The reaction [C6H6N]* + Ru(PhEt)(Et-chd) → [C6H6N]Ru(PhEt)* + Et-chd (Ru(PhEt)(Et-chd) = (1-ethyl-1,4-cyclohexadiene)(ethylbenzene)ruthenium) at a full inhibitor layer of aniline (bound by aniline → C6H6N* + ½ H2; 1.9 per nm²), less one molecule per cell, on bare (0001) face of ruthenium (supercell area of 1.57 nm²) was studied in rev-vdW-DF2//r2SCAN+rVV10 (remark: not checked against measurements), where its reaction energy including product desorption, relative to the separated reactants equals -1.32 eV.